Simulation summary

VO2F (space group No. 9) by DFT (r2SCAN) => optical dielectric constant 4.14, wavenumber of the lowest optical phonon at the Γ point 89 cm^-1, wavenumber of the highest vibrational mode at the Brillouin zone center with TO–LO splitting 1029 cm^-1, average polar-mode frequency ⟨ω⟩ 173 cm^-1
Pt2SbTe (space group No. 166) by r2SCAN+rVV10 => ΔE_f -0.32 eV atom⁻¹
CuCaNaO2 (space group No. 107), gap: HSE06, wavelength: 589, thickness: 500 by DFT (r2SCAN) => computed E_P at the smallest direct gap 0.01 eV
Cd2CuLuSe4 (space group No. 62) by r2SCAN+rVV10 => ΔE_f -0.95 eV atom⁻¹